The reaction Ga(CH3)3(g) + NH2* → NH(Ga(CH3)2)* + CH4(g) (exchange with a surface group; the two bonds swap partners) at a surface Al atom on otherwise clean AlN(10-10) (a neighbouring N bears H, 1.23 nm² cell) was studied in transition-state theory on RPBE//r²SCAN+rVV10 (remark: not checked against measurements; other bonds change too; the reference surface relaxed to a lower form; the surface rearranged as it relaxed), where its log rate (base 10, s⁻¹ per free site) with the gas at 1 Torr as the initial state, at 1100 °C equals -1.5, its log rate (base 10, s⁻¹ per free site) with the gas at 1 Torr as the initial state, at 1350 °C equals -1.3 and its log rate (base 10, s⁻¹ per free site) with the gas at 1 Torr as the initial state, at 1600 °C equals -1.1.
Within r²SCAN with half a core hole, an O atom (of a hydroxyl; neighbours Ga at 2.05 Å (which has 5 O), Zn at 2.15 Å (4 O), In at 2.33 Å (5 O); H at 0.972 Å; 0.97 Å from the defect) at interstitial H (charge +1; as a hydroxyl; nearest metals Ga at 2.4 Å, Zn at 2.6 Å, In at 2.7 Å, Ga at 3.2 Å and Zn at 3.3 Å) in a-InGaZnO4 (low density, 4.75 g/cc) (smeared by 1 eV, energy axis anchored to the peak position measured for ZnO) (remark: not checked against measurements; a learned potential made the glass; includes a lasting rearrangement of the glass) is found to have a cross section at the 1st of 3 maxima in the O K-edge NEXAFS spectrum of 1.59 Mb, a peak absorption cross section at the oxygen K edge (2nd peak out of 3) of 1.31 Mb and a peak absorption cross section σ_peak at the oxygen K edge (3rd peak out of 3) of 0.58 Mb.
the reaction Ru(C6H6)(chd)* → Ru(chd)* + C6H6* on Ru(10-15) precovered with 5.9 NH per nm² (1.69 nm² cell, chd: 1,3-cyclohexadiene) was studied in harmonic transition-state theory on RPBE//rev-vdW-DF2 (remark: the layer rearranges into a higher form than its reference, and a lower one may exist; the search may have missed a lower arrangement of the layer; may be too fast, as any rise to the separated fragments isn't counted), where its log10 of the reactive sticking coefficient at 300 °C, neglecting site blocking by the layer equals -16.9.
Within r2SCAN, an O atom (bonded to 2 In and 1 Ga; 3.28 Å from the defect) at an O vacancy (charge +2; the missing O was bonded to 2 In, 1 Ga and 1 Zn; nearest metals In at 2.5 Å, Zn at 2.5 Å, In at 2.6 Å, Ga at 3.1 Å and Ga at 3.1 Å) in a-In–Ga–Zn–O with cation ratio In:Ga:Zn = 3:2:1 (remark: not checked against measurements; a learned potential made the glass; without the cell's charged background, about 0.2 eV higher per unit of positive charge; with the core hole its sign may differ) is found to have an O 1s binding energy shift in the initial-state approximation, relative to the O mean in the pristine film of -0.36 eV and a defect-induced initial-state shift in the O 1s binding energy of the same atom of -0.32 eV.
Within HSE06 (partly with r²SCAN force constants) + T-matrix and Boltzmann transport, a S_C center in zinc blende silicon carbide (defect charge +1, spin moment 1 μ_B, 1×10²⁰ defects per cm³, phonon-electron scattering not included) (remark: the same calculation in r2SCAN missed its lab check on dopants that give free carriers; the defect's scattering is probably a little low; leaves out scattering by the defect's spin or reorientation; may not be converged in the phonon mesh) is found to have a lattice thermal conductivity (T = 300 K, boundary mean free path Λ_b = 20 nm) of 31.3 W/m·K, a lattice thermal conductivity (T = 300 K, boundary mean free path Λ_b = 100 nm) of 73.0 W/m·K and a lattice thermal conductivity (T = 300 K, boundary mean free path Λ_b = 1000 nm) of 148 W/m·K.
The etch step HF(g) → F (on 1 Ti) + H (on 1 O), with the surface's Ti-F formed (HF splitting its H-F bond, starting over Ti and O) on fluorinated anatase-phase TiO2(001) with 4.7 nm⁻² of terminal F (1.28 nm² supercell) was studied in HSE06-D3(BJ)//r²SCAN+rVV10 (remark: not checked against measurements), where its reactant adsorption energy before reaction (negative means binding) equals -0.27 eV and its ΔE from the separated reactants to the product equals -0.70 eV.
Within r2SCAN, one additional O atom incorporated in an amorphous Ta4N5 matrix (in one cell, at the most stable site, with nearby atoms Ta 2.13, Ta 2.15, Ta 2.25, Ta 2.33, N 2.44 Å away) (remark: a most stable site has a host atom moved to another place, and a lower one may have been missed; a learned potential made the glass) is found to have a wavenumber of the lowest of three localised oxygen modes in a rigid host of 341 cm⁻¹, a rigid-host ν_vib(O) for the middle of the three modes of 400 cm⁻¹ and an O vib. freq. (highest of 3, fixed host) of 523 cm⁻¹.
adsorbed atomic Cl on Al-terminated Al3Ta(110) precovered with 8.6 × 10¹⁴ C atoms/cm² (supercell area of 1.4 nm²) was studied in rev-vdW-DF2 (remark: the surface itself rearranges; the layer rearranges into a lower form than its reference; the layer has a lower arrangement that the search missed; may include a further rebuilding of the surface), where its change in work function due to adsorption equals -0.08 eV and its highest harmonic vibrational frequency of the adsorbate equals 260 cm⁻¹.
Cl-adsorbed In0.5Ga0.5As(110) (θ = 16.5 Cl/nm², initially adsorbate-free surface) (1.46 nm² supercell) was studied in r²SCAN+rVV10 (remark: a rebuilt layer, which a real surface needn't reach; from a provisional projection; the alloy is an ordered stand-in), where its initial mean ICOHP of intact Ga–As backbonds, surface Ga later bonded to 1 added Cl equals -4.81 eV and its mean ICOHP of the intact Ga–As back bonds after modification, for surface Ga bonded to 1 added Cl equals -5.16 eV.
Within RPBE+D4, the Zn_Cu substitutional defect at the coincidence interface of θ-CuAl2(001) terminated by Al and two graphene layers (1.08 nm² per solute atom, 3:20 coincidence of surface unit cells, 15° in-plane rotation, strain in graphene of 3.5% and -0.4%) (remark: not checked against measurements; an idealized interface, with no sites tried inside the graphene; its dispersion energy is unsure; its electronic state is unsure) is found to have a ΔE_seg for the lowest-energy segregation site, bulk CuAl2 substitutional reference (negative = attractive) of -0.14 eV.
Within r2SCAN, an O atom (bonded to 4 Zn at 1.97 to 2.07 Å) in amorphous In-Ga-Zn oxide (In:Ga:Zn = 1:3:6) (defect-free, quenched sample 5) (remark: such values missed their lab check; a learned potential made the glass) is found to have a NQCC C_Q for ¹⁷O of -2.98 MHz and an EFG asymmetry parameter η of 0.21.
MoPt2-type WPt2 (single-crystalline, specularity parameter p = 0, average over crystal orientations) was studied in r²SCAN + a Boltzmann size-effect model (remark: not checked against measurements; its bulk resistivity comes from a calculation that missed its lab check), where its electrical resistivity at T = 295 K for a square cross-section interconnect line with 5 nm width equals 48.9 micro-ohm cm, its electrical resistivity at T = 295 K for a square cross-section interconnect line with 10 nm width equals 35.5 micro-ohm cm, its electrical resistivity at T = 295 K for a square cross-section interconnect line with 20 nm width equals 28.7 micro-ohm cm and its electrical resistivity at T = 295 K for a square cross-section interconnect line with 50 nm width equals 24.8 micro-ohm cm.
Within ωB97M-V//ωB97X-D3(BJ), the gas-phase dissociative ionization e⁻ + Cu(nacnac)(PF3) → Cu(nacnac) + PF3⁺ + 2 e⁻ (nacnac: N,N'-dimethyl-2,4-pentanediiminato) (remark: not checked against measurements) is found to have a thermochemical threshold at 0 K of 12.58 eV.
Within r²SCAN-D4/SMD//B3LYP-D4, the aqueous cleavage of the Ti-O bond of Ti(OH)3-OTi(OH)3 (a cluster model of TiO2) by HF2⁻ with NH4⁺ (3 further explicit waters, etchant at 1 mol/L, its parts already together, a path on which the metal first binds the new group) (remark: this method missed its lab check; includes the metal's uptake of water; the metal may hold too few waters; forms with a further bridge, which can be much lower, were left out) is found to have a free-energy change from the separated reactants to the third intermediate at 25 °C (scissile bond intact, incoming non-water group coordinated to the metal) of -46.0 kJ mol⁻¹, a ΔG(isolated reactants → Ti–O cleavage TS4) at 25 °C of -25.5 kJ mol⁻¹ and a ΔG of the product complex vs. separated reactants (25 °C) of -33.0 kJ mol⁻¹.
Within r²SCAN molecular dynamics, one impact of a neutral 50 eV Ar atom on (2×1) O overlayer of 0.5 ML coverage on Mo(110), O in threefold hollows (θ_i = 0°, aimed at a spot 0.1 Å from the highest-lying Mo atom, trajectory line 1.77 Å from O lying 1.1 Å above the top and 1.78 Å from O lying 1.1 Å above the top, T = 0 K, depth counted down from the host's highest atom, negative above it) (remark: one trajectory, not a mean) is found to have a kinetic energy of the projectile at t = 27.6 fs of 10.61 eV, a kinetic energy of the projectile at t = 35.9 fs of 13.75 eV, a kinetic energy of the projectile at t = 43.8 fs of 14.21 eV, a kinetic energy of the projectile at t = 51.6 fs of 14.30 eV, a kinetic energy of the projectile at t = 67.3 fs of 14.32 eV and a kinetic energy of the projectile at t = 75.1 fs of 14.33 eV.
Within r²SCAN+rVV10, a 3-atom Ni cluster on β-Si3N4(10-10) with 4.5 NH2 and 4.5 NH per nm² (most stable flat-lying geometry) (remark: may include a change of the surface itself; an atom lies within the surface; the flat form isn't level) is found to have a shortest Ni-Ni internuclear distance in the cluster of 2.28 Å, a closest contact with a surface N atom of 1.94 Å, a total Bader charge of the cluster of 0.13 e, a μ_spin(cluster), Hirshfeld of 2.0 μB and an E_adh (vs. isolated cluster at its as-adsorbed geometry, positive if bound) of 3.65 eV.
A Ti atom (bonded to 5 N at 2.03 to 2.14 Å and 1 O at 2.21 Å; bonded to the added O; 4.2 Å into the electrode from the electrode's outer plane) at O on N's site (4.2 Å into the electrode from the electrode's outer plane) in a stack of amorphous Al2O3 film with TiN(001) top and bottom electrodes was studied in PBEsol ΔSCF on r²SCAN geometries (remark: atoms' shifts narrowly missed their lab check; one small model of the interface; the stack has a lower, rebuilt form), where its Ti 2p binding energy shift with respect to the same atom without the defect equals -0.02 eV, its Ti 2p binding-energy shift excluding final-state screening, vs. the same atom with no defect equals 0.04 eV and its core-hole screening contribution to the Ti 2p shift with respect to the same atom in the absence of the defect equals -0.06 eV.
Within r2SCAN, the 12 O atoms (those within 4 Å of the defect) at an O vacancy (charge +2; the missing O was bonded to 1 In and 3 Zn; nearest metals Zn at 1.9 Å, Zn at 2.3 Å, Zn at 2.4 Å, In at 2.5 Å and In at 3.3 Å) in amorphous oxide of In and Zn in the atomic ratio 2:1 (remark: not checked against measurements; a learned potential made the glass; without the cell's charged background, about 0.2 eV higher per unit of positive charge) is found to have an average O 1s XPS binding-energy shift (initial-state approximation, referenced to the same atoms without the defect) of 0.21 eV.
A surface Pd atom (bonded to 9 Pd, and to Si of the adsorbate; 0.1 Å above the adsorbate-free surface's top heavy atom) beside reacted SiHMe3 (split into C3H9Si (on Pd) and H (on Pd)) on bare Pd(111) (coverage 0.95 per nm²) was studied in r²SCAN ΔSCF on r²SCAN+rVV10 geometries (remark: its lab check passed, but had no case like this; other products may be lower), where its E_B(Pd 3d5/2) (E_F = 0, calibrated to one experimental line) equals 335.94 eV, its palladium 3d5/2 core-electron binding energy shift (ΔCEBE) from the same level in the substrate equals 0.85 eV, its initial-state contribution to the Pd 3d5/2 core-level shift relative to the substrate peak equals 0.24 eV and its final-state term of ΔE_B(Pd 3d5/2) relative to the substrate peak equals 0.61 eV.
The reaction O-Mn(C5H5)* + HCOOH → O-Mn(O2CH)* + CpH (co-reactant's ligand exchange; following O-H* + MnCp2 → O-Mn(C5H5)* + CpH; the grafted Mn is bonded to one O and one OH of the surface) on α-cristobalite SiO2(101) with 4.9 single silanols per nm² (1.63 nm² cell) was studied in ωB97M-V//r²SCAN+rVV10 (remark: not checked against measurements; the reference surface isn't in its lowest form; the reference surface relaxed to a lower form; the surface rearranged as it relaxed), where its reactant adsorption energy (negative if bound) equals -0.96 eV, its E(separated products) − E(separated reactants) equals -0.49 eV, its overall reaction energy at the best site found, separated reactants to separated products equals -0.55 eV, its energy change from separated reactants to products still adsorbed on the surface equals -1.19 eV and its E_des (product) equals 0.70 eV.
A Cr_Sn center in rutile stannic oxide in P4_2/mnm, No. 136 (overall spin moment 1 μB when the defect charge is +1, 2 μB when it is 0) was studied in HSE06 (remark: the spin is unsure; such barriers missed their lab check, and real ones can be far lower), where its classical electron trapping barrier from configuration-coordinate potential energy curves, defect charge +1 before capture equals 0.65 eV, its Marcus-theory energy barrier to electron capture, initial charge +1 equals 0.91 eV, its hole capture barrier E_b (classical, CCD, initial charge state q = 0) equals 0.04 eV and its hole capture barrier from Marcus theory (initial charge state 0) equals 0.04 eV.
R3m InGaZnO4 with 11.1% of the Ga atoms replaced by Sc (1.4×10²¹ cm⁻³) (non-SOC calculation, crystal with distinct Ga and Zn layers, ordered array of charge-neutral dopants, undoped lattice constants from r2SCAN) was studied in r2SCAN (remark: the same calculation in HSE06 missed its lab check), where its theoretical doping-induced band gap change between the host-like band edges equals 0.128 eV.
the gas-phase dissociative ionization e⁻ + ZrCl4(C2H4) → ZrCl4 + C2H4⁺ + 2 e⁻ was studied in CCSD(T)//ωB97X-D3(BJ) (remark: not checked against measurements), where its thermochemical threshold at 0 K equals 10.66 eV.
Within transition-state theory with Eckart tunneling on PW6B95-D3(BJ)//ωB97X-D3(BJ), the oxidative addition RhCl3(g) + H2O(g) → RhH(OH)Cl3(g) (remark: the same calculation in ωB97M-V missed its lab check on rates; a ground state's spin is unsure; needs a change of spin, so may be far slower; may be far slower at low pressure; a path in another spin may be far faster) is found to have a log10 of the high-pressure rate constant k_∞ (cm³ molecule⁻¹ s⁻¹) on the triplet potential energy surface at T = 100 °C of -30.9, a log10 of the high-pressure rate constant k_∞ (cm³ molecule⁻¹ s⁻¹) on the triplet potential energy surface at T = 200 °C of -27.0, a log10 of the high-pressure rate constant k_∞ (cm³ molecule⁻¹ s⁻¹) on the triplet potential energy surface at T = 300 °C of -24.5 and a log10 of the high-pressure rate constant k_∞ (cm³ molecule⁻¹ s⁻¹) on the triplet potential energy surface at T = 400 °C of -22.6.
Within r2SCAN, a Ga atom (bonded to 4 O; 3.21 Å from the defect) at interstitial H (charge -1; as a hydroxyl; nearest metals Ga at 2.7 Å, Ga at 2.7 Å, In at 2.8 Å, In at 2.8 Å and Ga at 3.2 Å) in amorphous In-Ga oxide (In:Ga = 3:1) (remark: not checked against measurements; a learned potential made the glass; metals trap two of the electrons, and in HSE06 such forms are almost never as stable as charge +1; includes a lasting rearrangement of the glass; without the cell's charged background, about 0.2 eV higher per unit of positive charge; with the core hole its sign may differ) is found to have a Ga 1s binding energy shift in the initial-state approximation, relative to the Ga mean in the pristine film of -0.04 eV and a defect-induced initial-state shift in the Ga 1s binding energy of the same atom of -0.01 eV.
Within r2SCAN, a Zn atom (bonded to 4 O at 1.94 to 1.97 Å) in a-In–Ga–Zn–O with cation ratio In:Ga:Zn = 1:1:2 (pristine, quenched model 7) (remark: such values missed their lab check; a learned potential made the glass; the sign means little, as η is near 1) is found to have a zinc-67 quadrupolar coupling C_Q of 15.9 MHz and an EFG asymmetry parameter η of 0.95.
held-flat layered hexagonal Al0.75Sc0.25N with 6.25% O substituting on the anion sublattice and 2.08% charge-compensating vacancies on the cation sublattice (-1% biaxial strain relative to the wurtzite phase's (0001) plane, one Al35Sc12N45O3 SQS cell) was studied in r²SCAN+rVV10, where its effective coordination of O atoms equals 2.3 and its mean interatomic distance from O to its bonded neighbors equals 1.822 Å.
Within r2SCAN, a Ga atom (bonded to 4 O; 3.88 Å from the defect) at an O vacancy (charge 0; the missing O was bonded to 3 Ga; nearest metals Ga at 1.5 Å, In at 2.2 Å, Ga at 2.8 Å, Ga at 2.9 Å and Ga at 3.4 Å) in amorphous In-Ga oxide (In:Ga = 1:2) (remark: such values missed their lab check; a learned potential made the glass) is found to have a nuclear quadrupole coupling constant C_Q of ⁷¹Ga of 23.2 MHz and an EFG asymmetry parameter η of 0.76.
Ta hopping between interstitial positions in titanium disilicide in Cmcm, No. 63 (a < c < b) was studied in r2SCAN (remark: not checked against measurements), where its in-plane migration barrier, (010) plane equals 1.90 eV, its E_m (3D) equals 3.29 eV, its highest saddle-point energy along the Ta diffusion path relative to bulk Ta equals 6.61 eV, its true interstitial energy above the ground-state configuration on a host lattice site equals 0.70 eV and its migration barrier for purely interstitial diffusion, without occupying a host lattice site equals 1.20 eV.
A Ti_Si center in sinoite (disilicon dinitride oxide) (overall spin moment 1 μB when the defect charge is -1, 2 μB when it is -2) was studied in HSE06 (remark: one charge is never the lowest (negative U); such barriers missed their lab check, and real ones can be far lower), where its classical electron trapping barrier from configuration-coordinate potential energy curves, defect charge -1 before capture equals 0.16 eV and its Marcus-theory energy barrier to electron capture, initial charge -1 equals 0.16 eV.
antipolar orthorhombic Pbca Hf0.5Zr0.5O2 with a strontium cation fraction of 3.12% and a compensating oxygen-vacancy concentration of 1.56% of O sites (Zr16Hf15SrO63 SQS supercell, one configuration, matched to the polar phase's (001) plane at -3% biaxial strain, own lowest-energy orientation) was studied in r²SCAN+rVV10 (remark: not checked against measurements), where its energy relative to the polar orthorhombic Pca2_1 film equals -88.7 meV per formula unit.
Within r²SCAN+rVV10, a (0001)-oriented gallium(II) selenide surface in P6_3/mmc, No. 194 (β-GaS-type structure, 16.1 Å slab, relaxed in the 1×1 cell, cut between atomic planes 3.31 Å apart, with Se outermost on both sides, for the outermost Se atom) is found to have an outward displacement from the ideal bulk position of 0.00 Å, an in-plane displacement from the bulk position of 0.00 Å, a partial charge from Bader analysis of -0.73 e and a minimum Se-Ga distance of 2.459 Å.